Computed values

formula	symmetry	case	functional	result
monoclinic magnesium tetrachloroaluminate	C2/c	-	r²SCAN+rVV10	RMS atomic displacement (Cl, a axis, 298 K) 0.168 Å; b-axis RMS displacement of Cl at 298 K 0.183 Å; rms thermal displacement of Cl atoms parallel to c at 298 K 0.149 Å
hexagonal SrGaAsO	P6$_{3}$mc	electron carriers	HSE06 with spin–orbit coupling	S (600 K, doping 1e+18 cm⁻³) -452 uV/K; S (600 K, doping 1e+19 cm⁻³) -265 uV/K; S (600 K, doping 1e+20 cm⁻³) -118 uV/K